DFT results

tetragonal CdZnTe2(100) [zincblende (110)]/cubic BP(110) heterojunction by r2SCAN+rVV10 with HSE06 band edges => VBM of CdZnTe2 relative to BP -0.13 eV, CBM of CdZnTe2 relative to BP -0.55 eV